Simulation summary

PBEsol+DMFT at 600 K with a fixed double counting, paramagnetic gives tetragonal Mn2Be [I4/mcm, #140] (double counting: fixed, bands: pbesol, kelvin: 600) a DMFT gap in the paramagnetic phase of 0.0 eV, a largest long-time local moment (z component, paramagnetic DMFT) of 2.57 Bohr magnetons and a largest DMFT instantaneous local moment m_inst along the spin quantisation axis of 3.06 Bohr magnetons.

r²SCAN+rVV10 gives hexagonal NbVSe2 [P63/mmc, #194] a magnetic moment of 0.00 μ_B/atom.